Calculated properties

| crystal | case | method | effective coordination number around Sr | mean bond distance of Sr to its bonded neighbours [Å] | effective coordination number around Hf | mean bond distance of Hf to its bonded neighbours [Å] | effective coordination number around Zr | mean bond distance of Zr to its bonded neighbours [Å] |
|---|---|---|---|---|---|---|---|---|
| Sr- and W-codoped o-Hf0.5Zr0.5O2 (Pca2₁), Sr at 6.25% and W at 6.25% of the cation sublattice | relaxed lattice parameters and positions (zero stress), one Hf14Zr14Sr2W2O64 SQS, no configurational averaging | r²SCAN+rVV10 | 6.8 | 2.389 | 6.6 | 2.129 | 6.6 | 2.143 |